Formula	Symmetry	Case	Theory	Result
rhombohedral Sn$_{2}$AsI	R-3m, rhombohedral	same cell size and shape as Pb$_{2}$AsI	PBEsol	electronic density of states near the Fermi level (within about 0.2 eV) 0.117 states/eV per atom
tetragonal intermetallic Al$_{2}$PtPd	P4/mmm, tetragonal	same cell size and shape as Mg$_{2}$PtPd	LDA	electronic density of states near the Fermi level (within about 0.2 eV) 0.415 states/eV per atom; mean Fermi speed 6.630 10⁵ m/s